{"formula": "Sn-containing Si(001) in equilibrium with a reservoir of F at Δμ = −0.19 eV", "xc": "r²SCAN", "clearing potential [eV]": -0.673, "mean surface stress [N/m]": 0.299, "distance to a phase boundary [eV]": 0.022, "segregation energy [eV]": -0.0781}